Simulation summary

## Li2Sr2Ge5O13 (P-1)
r²SCAN results
electronic contribution to the dielectric constant from r2SCAN: 2.88

## CaTe (calcium monotelluride) (F-43m, No. 216)
r2SCAN, of the electrons alone, at long wavelengths results
birefringence magnitude: 0.000
optical refractive index: 1.985